1. freestanding (001)-oriented ZrO$_{2}$ thin film 6 cation layers thick, cut from the ferroelectric orthorhombic Pca2_1 phase, [001] polar axis, two-sided H$_{2}$O adsorption, 1 per side per 27 Å² cell, sides defined by the as-cut polarization: LDA on r2SCAN+rVV10 geometries (remark: not checked against measurements; the film left that phase as it relaxed, and what it became depends on the search) slab energy in excess of the bulk crystal and free H$_{2}$O at 0 K, divided by the total area of both surfaces 0.399 J/m2
2. a free-standing (001) film of 6 cation layers cut from tetragonal (P42/nmc) Hf0.5Zr0.5O2, indexed on a 3.6 × 3.6 × 5.2 Å cell, Hf and Zr in alternate planes, in-plane lattice relaxed, with areas as cut, bare: one-shot HSE06 on r2SCAN+rVV10 orbitals and geometries (remark: not checked against measurements; the film left that phase as it relaxed, and what it became depends on the search) surface excess energy per unit area relative to the parent crystal, averaged over both sides 0.629 J/m2, relative energy with the bulk monoclinic (P21/c) phase set to zero 293.2 meV per cation